Calculations on Br_Te in La6RhTe2 (#189) (with 16.7% bromine) with mBEEF yield a density of states N(E) averaged over approximately E_F ± 0.4 eV of 1.004 states/eV per atom.
Calculations on YCoAl5 (#123) with GGA-PBEsol yield a density of states N(E) averaged over approximately E_F ± 0.4 eV of 0.308 states/eV per atom, a G_H of 75.37 GPa, a Young's modulus E in the Hill approximation of 180.5 GPa, an elastic tensor component C11 of 209.5 GPa, an elastic tensor component C12 of 43.31 GPa and an elastic tensor component C13 of 43.88 GPa.
With EAM (force field), we obtain for Zr2TiCo3Cu6 (#69) (remark: doubtful: it relaxed to a cell whose proportions differ from the given one's by over 8%) an atomic volume of 13 Å³/atom.
Calculations on HfIr6Si4 (#187) with GGA-PBEsol yield a density of states N(E) averaged over approximately E_F ± 0.4 eV of 0.379 states/eV per atom.